DFT results

Phosphorus on the arsenic site (P_As) in ordered In₀.₂₅Al₀.₇₅As in #215 (alloy with ordered site occupancies) was studied in r²SCAN with HSE06 band edges, where its only thermodynamically stable charge state equals 0.00 e. Strontium on the barium site (Sr_Ba) in tetragonal perovskite BaTiO₃ was studied in DD-RSH-CAM (remark: the perfect host is probably unstable at 0 K; a further charge may be stable), where its only thermodynamically stable charge state equals 0.00 e. Mg on Zn's site in Zn4SeS3 in P-43m (an ordered alloy) was studied in HSE, where its only thermodynamically stable charge state equals 0.00 e. Within HSE, oxygen on the sulfur site (O_S) in galena (PbS) (remark: this method missed its lab check) is found to have an only thermodynamically stable charge state of 0.00 e. Interstitial Ar in Mg3CdTe4 in P-43m (an ordered alloy) was studied in r²SCAN+rVV10 with HSE06 band edges (remark: a lower state may be missing), where its only thermodynamically stable charge state equals 0.00 e.